Simulation summary

* Sr<sub>2</sub>HfSnO<sub>6</sub> (space group P4/mmm, tetragonal): r2SCAN (remark: doubtful: it includes the strain energy of another functional's geometry) formation energy from the elements -3.12 eV per atom
* CaCdBr<sub>4</sub> (space group C2/m, monoclinic): PBE+D3(BJ) shear modulus (VRH average) 8.54 GPa, aggregate Young's modulus Y (VRH) 22.01 GPa
* Pd4Ni3 (space group R-3m), spins alternating (11-20) planes: r2SCAN (remark: doubtful) electronic DOS in a window of about ±0.4 eV centered on the Fermi energy 0.936 states/eV per atom
* SiSn (space group R3m): GFN1-xTB (tight binding) volume 27.3 Å^3/atom
* Nb<sub>3</sub>VO<sub>8</sub> (space group Cmmm, orthorhombic): PBEsol electronic DOS in a window of about ±0.4 eV centered on the Fermi energy 0.471 states/eV per atom, spin polarisation of the electronic states near the Fermi level 28.50 %, largest atomic spin magnetic moment 1.838 μ_B
* ordered AgCl<sub>0.5</sub>Br<sub>0.5</sub> (space group P3m1, trigonal): SevenNet-l3i5 (machine-learned potential) lowest zone-center optical phonon frequency (negative if imaginary) 19.67 cm-1
* ordered PbSi<sub>1.5</sub>Ge<sub>0.5</sub>C<sub>2</sub> (space group P3m1, trigonal), (0001) plane strained biaxially by +1.5%: rev-vdW-DF2 electronic DOS in a window of about ±0.2 eV centered on the Fermi energy 0.164 states/eV per atom, energy relative to the unstrained structure 6.680 meV per atom, average in-plane stress (tensile positive) 4.641 GPa
* Y<sub>2</sub>Bi<sub>2</sub>SbCl (space group P3m1, trigonal): r²SCAN+D3(BJ) volume 31.9 Å^3/atom
* KLiTaNbO6 (space group R3): PBE calculated E<sub>gap</sub> 2.66 eV
* barium antimonate (space group P-31m, trigonal), constrained to the SrSb<sub>2</sub>O<sub>6</sub> lattice: PBE lowest zone-center optical phonon frequency (negative if imaginary) 105.0 cm-1, ⟨ε<sub>∞</sub>⟩ 3.546, polarization-averaged long-wavelength refractive index 1.883, linear birefringence (e-ray index minus o-ray index) -0.154
* LaOBiS<sub>2</sub> (space group P4/nmm, tetragonal): PBE+D3(BJ)-ATM formation energy from the elements -1.87 eV per atom
* MoNbS<sub>4</sub> (space group P-6m2, hexagonal): GFN1-xTB (tight binding) volume 17.0 Å^3/atom
* ordered In<sub>0.5</sub>Ga<sub>0.5</sub>P<sub>0.5</sub>As<sub>0.5</sub> (space group P3m1, trigonal): HSE06+D3(BJ) calculated direct band gap 0.948 eV
* ordered GeS<sub>0.5</sub>Te<sub>0.5</sub> (space group Cm, monoclinic), (100) in-plane biaxial strain of -2.25%, no out-of-plane cell relaxation: PBE0@PBE (remark: doubtful: the step to a band edge, which was taken from another method's bands, may not hold here) calculated E<sub>gap</sub> 0.98 eV
* aluminum arsenide (space group P6<sub>3</sub>/mmc, hexagonal): LDA (remark: doubtful: it relaxed to a cell whose proportions differ from the given one's by over 8%) average electron speed at the Fermi level 5.580 10⁵ m/s
* NaAu<sub>4</sub>Sb<sub>2</sub> (space group R-3m, rhombohedral): PBEsol (remark: doubtful: it includes the strain energy of another functional's geometry) formation energy from the elements -0.10 eV per atom
* LiMnSnO4 (space group Pmc21), no spin: PBEsol (remark: doubtful) energy referenced to the solution from a ferromagnetic initial guess 936.4 meV per Mn atom
* AuGaTe<sub>2</sub> (space group P4/mmm, tetragonal), ordering with P4/mmm symmetry, 50% of pairs unlike: MS2 electronic DOS in a window of about ±0.4 eV centered on the Fermi energy 0.426 states/eV per atom
* FeCoNi<sub>2</sub> (space group C2/m, monoclinic): SevenNet-l3i5 (machine-learned potential) volume 10.8 Å^3/atom
* SnGeSi2O8 (space group Cmmm), at 20 GPa: PBEsol volume 8.7 Å^3/atom
* Al<sub>2</sub>PCl (space group R-3m, rhombohedral): AM05 electronic DOS in a window of about ±0.2 eV centered on the Fermi energy 0.407 states/eV per atom
* CSi3 (space group P3m1), +1% uniaxial strain along [0001]: PET-OMAD-S (machine-learned potential) lowest zone-center optical phonon frequency (negative if imaginary) 175.2 cm-1
* indium nitride, +1.5% [0001] uniaxial strain: GFN1-xTB (tight binding) energy relative to the unstrained structure 1.220 meV per atom, tension-positive uniaxial stress 1.514 GPa
* CsKAgTlCl6 (space group P4/nmm): PBE (remark: doubtful: it includes the strain energy of another functional's geometry) formation energy from the elements -1.30 eV per atom
* ordered In<sub>0.2</sub>Ga<sub>0.4</sub>Al<sub>0.4</sub>Sb (space group Imm2, orthorhombic), (100) plane strained biaxially by -2%: SCAN calculated direct band gap 0.342 eV
* B1 silver chloride, ε = +1.5% along [110], all other strain components zero: PBEsol energy relative to the unstrained structure 0.807 meV per atom, tension-positive uniaxial stress 0.972 GPa
* rubidium copper trifluoride (space group Pm-3m, cubic), constrained to the RbMnF<sub>3</sub> lattice: optB86b-vdW electronic DOS in a window of about ±0.4 eV centered on the Fermi energy 0.394 states/eV per atom
* CrMoO<sub>6</sub> (space group P4mm, tetragonal): PBEsol (remark: doubtful: it relaxed to a cell whose proportions differ from the given one's by over 8%; without LO-TO splitting) highest optical phonon frequency at Γ 1037 cm-1
* tetragonal calcium titanate: LDA calculated E<sub>gap</sub> 2.21 eV; vs measured: CaTiO3 (Pnma): band gap 3.5 eV (approximate value)
* Al<sub>2</sub>B<sub>2</sub>N<sub>3</sub>As (space group P-6m2, hexagonal): r²SCAN+rVV10 volume 15.9 Å^3/atom
* GeSiO4 (space group P21), +1.5% uniaxial strain along [100]: MACE-MPA-0+D3(BJ) (machine-learned potential) volume 15.8 Å^3/atom
* BeZnSTe (space group Cm, monoclinic): PBEsol (remark: doubtful) electron band mass 0.37 mₑ